* β-Ga2O3, diffusion of interstitial nickel, doubly positive, unpaired electrons: 2: DFT-HSE06 (remark: this method missed its lab check) barrier height for migration in the [0 1 0] direction 0.58 eV
* ordered zinc-blende InGaAs2, diffusion of interstitial ruthenium, doubly positive: RPA+ on r2SCAN's orbitals (remark: At the highest saddle the closed shell isn't the lowest electronic state; If the spin changes on the way, to 2 unpaired electrons, the barrier in r2SCAN could be as low as 0.74 eV; If the spin changes on the way, to 2 unpaired electrons, the barrier in HSE06 could be as low as 0.81 eV; r2SCAN's gap at that k-point is only 0.41 eV in one structure, and the RPA is unsure at small gaps) Em in the (0 0 1) plane 0.96 eV
* 3C-SiC (F-43m), vacancy-assisted diffusion of substitutional boron on silicon sites, net charge 0, unpaired electrons: 1: DFT-r2SCAN 3D migration energy barrier Em 6.92 eV, highest solute-jump saddle-point energy Esp 5.88 eV
* ordered zinc-blende SiGe, diffusion of interstitial lanthanum, triply positive: DFT-r2SCAN (remark: In r2SCAN, at the highest saddle, a mostly empty level lies below the host's valence edge, so the defect may not quite hold this charge there; At the highest saddle the closed shell isn't the lowest electronic state) energy barrier for migration in three dimensions 1.17 eV
* GaP (F-43m), In migration by the vacancy mechanism, zinc-blende, on Ga's site, paired with a vacancy of Ga, charge -3: DFT-r2SCAN (remark: The r2SCAN search in 216 sites also met a path whose top is at only about 2.1 eV) 3D migration energy barrier Em 2.31 eV, highest solute-jump saddle-point energy Esp 1.64 eV
* orthorhombic YF3, diffusion of interstitial hydrogen, singly positive: DFT-HSE06 (remark: this method missed its lab check) Em in the (0 1 0) plane 0.41 eV
* hexagonal La2O3, diffusion of interstitial boron, triply positive: DFT-r2SCAN (remark: The lowest form's or the saddle's largest moves, in the smaller cell and then in HSE06, add up to over 0.8 Å, so HSE06's value is less sure; this method missed its lab check) Em in the (0 0 1) plane 1.19 eV
* wurtzite BeO, diffusion of interstitial copper, singly positive: RPA+ on r2SCAN's orbitals (remark: this method missed its lab check) Em in the (0 0 1) plane 0.47 eV
* bulk 2H-WS2, vacancy-assisted diffusion of substitutional chlorine on sulfur sites, singly positive: RPA+ on r2SCAN's orbitals (remark: At the highest saddle the closed shell isn't the lowest electronic state; r2SCAN's gap at that k-point is only 0.38 eV in one structure, and the RPA is unsure at small gaps; this method missed its lab check) activation energy for migration at least along [1 0 0] 3.16 eV
* zinc-blende BN, diffusion of interstitial antimony, triply positive: RPA+ on HSE06's orbitals (remark: r2SCAN's barrier changed by -0.38 eV from the smaller supercell to the larger, so it may not be converged in the cell's size; r2SCAN's value in the smaller cell, where this and the later corrections are taken, differs from the larger cell's by 0.35 eV; this method missed its lab check) energy barrier for migration in three dimensions 6.33 eV
* GaAs, Ge migration by the interstitial mechanism, zinc-blende, charge +2: DFT-HSE06 energy barrier for migration in three dimensions 1.49 eV
* ordered ferroelectric HfZrO4 (Pc), diffusion of interstitial carbon, doubly negative: DFT-r2SCAN ΔEm ([1 0 0] direction) 1.27 eV, upper bound on the migration barrier in the (0 1 0) plane 1.49 eV, upper bound to the energy barrier for migration in three dimensions 2.17 eV